{"compound": "ditantalum boride(01-11) slab", "space_group": "P-3m1", "method": "r²SCAN", "specific surface energy [J/m2]": 2.69}
{"compound": "sodium aluminate", "space_group": "Pbca", "method": "r²SCAN", "mean atomic volume [A^3/atom]": 12.0}
{"compound": "V12PtMg5O36(20-1) slab", "space_group": "P-1", "method": "r²SCAN", "remark": "perhaps lowered by a distortion", "specific surface energy [J/m2]": 0.91}
{"compound": "In8AlAs9", "space_group": "Cmc21", "method": "r2SCAN+rVV10", "D_calc [g/cm3]": 5.45, "energy relative to the most stable decomposition products [meV atom⁻¹]": 10, "cohesive energy [eV/atom]": 3.29}
{"compound": "NiGe2F6", "space_group": "Pa-3", "method": "r2SCAN+U", "E_f [eV/atom]": -2.24}
{"compound": "AlRhGe", "space_group": "F-43m", "method": "r²SCAN", "shear modulus [GPa]": 28, "elastic modulus (E) [GPa]": 78}
{"compound": "SnNiFe(130) slab", "space_group": "Cmcm", "method": "r²SCAN", "work function Φ [eV]": 4.57}
{"compound": "SnSr3SeS3", "space_group": "R3m", "method": "r²SCAN", "shear modulus [GPa]": 24, "elastic modulus (E) [GPa]": 61}
{"compound": "RhCuGa2", "space_group": "P4222", "system": "(001) surface", "method": "r2SCAN+rVV10", "specific surface energy [J/m2]": 1.62}
{"compound": "BiTeSe4(11-1) slab", "space_group": "P2/m", "method": "optB86b-vdW", "specific surface energy [J/m2]": 0.37}
{"compound": "TiZnSr2Ba2Sb2O12", "space_group": "R-3", "method": "HSE", "calculated min. direct gap [eV]": 4.19, "calculated electronic band gap Eg with SOC included [eV]": 4.19}
{"compound": "TiHgTeO6", "space_group": "P312", "method": "G0W0 from r2SCAN", "calculated Eg^G₀W₀ [eV]": 3.06}
{"compound": "Sc3LaO5", "space_group": "Cmcm", "method": "r²SCAN", "mean atomic volume [A^3/atom]": 12.4}
{"compound": "RuIr2Zn9", "space_group": "P63/mmc", "system": "(0001) surface, slab: large", "method": "the study of adsorption in HSE06 (starting from r2SCAN's structures)", "carbon adsorption energy calculated with the HSE06 hybrid functional [eV]": 3.78, "HSE06 adsorption energy of CH3 [eV]": 0.81, "HSE06 adsorption energy of C relative to that of CH3 [eV]": 2.98}
{"compound": "lutetium sulfide", "space_group": "Pbcn", "method": "r2SCAN+rVV10", "E_f [eV/atom]": -2.30}
{"compound": "Al2SbAs", "space_group": "I-42d", "system": "H interstitial", "method": "r2SCAN+rVV10, against HSE06's band edges", "donor level below the CBM [eV]": 1.15, "acceptor ionisation energy (EA − EV) [eV]": 0.68, "trap depth of the deepest defect level, relative to the nearest band edge [eV]": 0.68, "formation energy of H_i⁺ at the VBM [eV]": 1.17}
{"compound": "ThCo2Nd2SrO8", "space_group": "P4/mmm", "system": "ion: O, by: vacancy, directions: 1", "method": "HSE06 (on a learned potential's structures, which DFT didn't relax again where its forces were small, with any size correction from that potential's own relaxations, and in HSE06's lattice)", "Em(V_O) along the lowest-barrier path (HSE06) [eV]": 0.32}
{"compound": "TaIr2HfSr4O12", "space_group": "P-1", "method": "r²SCAN", "E_f [eV/atom]": -2.71}
{"compound": "Re3I5Cl4", "space_group": "P21/m", "method": "r²SCAN", "shear modulus [GPa]": 2, "elastic modulus (E) [GPa]": 6}
{"compound": "WMnYNaO6", "space_group": "P-1", "method": "r²SCAN", "E_f [eV/atom]": -2.66}
{"compound": "Al2RuLi(331) slab", "space_group": "Fm-3m", "method": "r²SCAN", "specific surface energy [J/m2]": 1.48}
{"compound": "OsHf7O16", "space_group": "P1", "method": "HSE", "calculated band-gap energy [eV]": 2.50}
{"compound": "Hf2ScN3", "space_group": "P-3m1", "method": "r²SCAN", "E_f [eV/atom]": -2.04}
{"compound": "Gd4La2O9", "space_group": "C2/m", "method": "r²SCAN", "D_calc [g/cm3]": 7.79, "energy relative to the most stable decomposition products [meV atom⁻¹]": 29, "cohesive energy [eV/atom]": 6.98}
{"compound": "Cd2HgNa2Te4(110) slab", "space_group": "C2/c", "method": "r²SCAN", "ionization potential (IP) [eV]": 5.48}
{"compound": "Mn8Ca3SrO16", "space_group": "Pm", "method": "r2SCAN+U", "average linear thermal expansivity at room temperature from a full QHA calculation with r2SCAN+U [×10⁻⁶ K⁻¹]": 11.9, "fraction of the positive contribution to thermal expansion canceled by modes with negative Grüneisen parameters at room temperature (r2SCAN+U) [%]": 0.00}
{"compound": "Ir2RhLa6", "space_group": "C2/c", "method": "r²SCAN", "total magnetic moment per atom [Bohr magnetons per atom]": 0.00}
{"compound": "ThHfO4", "space_group": "P2/c", "method": "r²SCAN", "shear modulus [GPa]": 79, "elastic modulus (E) [GPa]": 207}
{"compound": "NaSiTe2", "space_group": "P21", "method": "r2SCAN+rVV10", "total magnetic moment per atom [Bohr magnetons per atom]": 0.00}
{"compound": "CeNi2Cu3", "space_group": "P6/mmm", "method": "GGA-PBEsol", "shear modulus [GPa]": 54, "elastic modulus (E) [GPa]": 143}
{"compound": "PtNi2Si6(100) slab", "space_group": "Immm", "system": "without spin polarization", "method": "DFT-LDA", "work function Φ [eV]": 4.92}
{"compound": "Zn12As7Te2", "space_group": "C2/m", "method": "GGA-PBEsol", "total magnetic moment per atom [Bohr magnetons per atom]": 0.00}